AuCoP (gold cobalt phosphide) in P4/nmm was studied in r2SCAN+rVV10, where its formation energy equals -0.06 eV/atom.
Ga3BP3Sb in P3m1 was studied in N12, where its formation energy equals -0.03 eV/atom.
Within AM05, LiTiPdGa intermetallic in F-43m is found to have a formation energy of -0.58 eV/atom.
GePtO4 in I41md was studied in PBEsol, where its formation energy equals -1.16 eV/atom.
Within r2SCAN+D3(BJ)-ATM+SOC, In4NSb2As in Pm is found to have a formation energy of -0.08 eV/atom.
Within PBEsol, Gd2Ni2Sn intermetallic in Immm is found to have a formation energy of -0.61 eV/atom.
Within WC, Al2STe2 in Imm2 is found to have a formation energy of -0.60 eV/atom.
Within MS1, MoAuZn intermetallic in P4mm is found to have a formation energy of 0.07 eV/atom.
TiNbSnC (titanium niobium tin carbide) in P63mc was studied in r2SCAN+SOC, where its formation energy equals -0.68 eV/atom.
ordered GaAsS0.5Te2.5 in R3m was studied in BEEF-vdW, where its formation energy equals -0.09 eV/atom.
Within HSE06, Ta4Mo3 intermetallic in P6/mmm is found to have a formation energy of -0.04 eV/atom.
Within vdW-DF-C09, Al4La intermetallic in I4/mmm is found to have a formation energy of -0.19 eV/atom. As measured, Al4La (phase not stated) has a formation enthalpy of -42.2 kcal/mol (298 K).
Within rVV10, Cs2AgBr (cesium silver bromide) in P4/mmm (remark: doubtful: it includes the strain energy of another functional's geometry) is found to have a formation energy of -1.04 eV/atom.
HfAg2 intermetallic in P6/mmm was studied in optB86b-vdW, where its formation energy equals -0.03 eV/atom.
MoNi in P21/m was studied in LDA, where its formation energy equals -0.07 eV/atom.
Within r2SCAN+SOC, ZnCuAg4 intermetallic in C2/m is found to have a formation energy of 0.04 eV/atom.
HfWTiN3 in P-3m1 was studied in LDA (remark: doubtful: it includes the strain energy of another functional's geometry), where its formation energy equals -1.52 eV/atom.
half-Heusler NbRuSb was studied in RPA@r2SCAN, where its formation energy equals -0.49 eV/atom.
BSi2P in I-42d was studied in PBEsol, where its formation energy equals -0.18 eV/atom.
Within r2SCAN+SOC, Ag2ZnSiS4 in I-42m is found to have a formation energy of -0.60 eV/atom.
CaPdGa2Si (calcium palladium gallium silicide) in I4mm was studied in RPA@r2SCAN (remark: doubtful: it includes the strain energy of another functional's geometry), where its formation energy equals -0.57 eV/atom.
CdSc2O4 (cadmium scandium oxide) in P-42m was studied in r2SCAN, where its formation energy equals -2.78 eV/atom.
Within PET-OMAD-S (machine-learned potential), Nowotny–Juza LiCdP is found to have a formation energy of -0.47 eV/atom.
Within PET-OMAD-S (machine-learned potential), La3LuS4TeSe in P1 is found to have a formation energy of -1.84 eV/atom.
Within r2SCAN+D3(BJ), Na2AgAsO4 in I-4 is found to have a formation energy of -1.48 eV/atom.
Within mBEEF, LiPbP (lithium lead phosphide) in P4/nmm is found to have a formation energy of -0.30 eV/atom.
Within PBEsol, Pb3Si4 in R-3m is found to have a formation energy of 0.42 eV/atom.
Within r2SCAN, Ga5Sb3Se3 in Pmm2 is found to have a formation energy of -0.41 eV/atom.
Within HSE06, BaIrAs2 in R-3m is found to have a formation energy of -0.82 eV/atom.
Within SevenNet-l3i5 (machine-learned potential), V2Pd5Rh intermetallic in I4/mmm is found to have a formation energy of -0.23 eV/atom.
BaPb2F6 (barium lead fluoride) in Immm was studied in r2SCAN+rVV10, where its formation energy equals -3.13 eV/atom.
Within optB88-vdW, ordered AgGaSe1.5Te0.5 in C2 (remark: doubtful: it includes the strain energy of another functional's geometry) is found to have a formation energy of -0.37 eV/atom.